* LiBiSCl<sub>2</sub> (space group No. 63): PBE+D3(BJ) formation energy -1.23 eV atom⁻¹
* CaPbTi2O6 (space group P4mm), at 2.5 GPa: GGA-PBE hole eff. mass (directional harmonic avg.) 0.817 m₀
* AlB<sub>7</sub>As<sub>8</sub> (space group No. 187): PET-OMAD-S (machine-learned potential) (remark: doubtful: it includes the strain energy of another functional's geometry) formation energy 0.63 eV atom⁻¹
* FeNiSbBr (space group No. 156): GGA-PBE (remark: doubtful: it includes the strain energy of another functional's geometry) formation energy 0.26 eV atom⁻¹
* WMoS3Se, sheet, +1.6% uniaxial strain in its plane, at right angles to a shortest lattice vector, other dimensions held: GGA-PBEsol E(ε) − E(0) 2.974 meV per atom, σ<sub>2D</sub> (uniaxial, tensile positive) 2.128 N/m
* Sc2InAlO6 (space group R3), +2% biaxial strain in the (0001) plane: r²SCAN unit-cell parameter a 5.364 angstrom, c 13.63 angstrom, mass per unit volume 4.805 g cm⁻³, mean nearest-neighbor separation 2.003 angstrom, minimum first-shell coordination distance d<sub>min</sub> of Sc 2.073 angstrom, longest Sc–neighbour distance in the first coordination sphere 2.211 angstrom
* Rb<sub>2</sub>Fe<sub>2</sub>Zn<sub>4</sub>O<sub>7</sub> (space group No. 136): r²SCAN maximum local spin moment 3.520 Bohr magnetons
* LiAu<sub>2</sub> (space group No. 164), biaxially strained by +1.2% in the (0001) plane: SevenNet-l3i5 (machine-learned potential) (remark: without LO-TO splitting) highest optical phonon frequency at Γ 412 1/cm